Simulation summary

formula  symmetry  case  theory  volume [Å³ per atom]
VMoNi₄  Pmmm  m/n superlattice, m = 1, n = 1  mBEEF  11.5